[PBEsol] interstitial fluorine at the (111) twin boundary in NiSi (MnP structure type), one impurity atom per 1.14 nm² (remark: not checked against measurements): segregation energy from an interstitial site in bulk NiSi (negative if bound) (most stable site) = -1.52 eV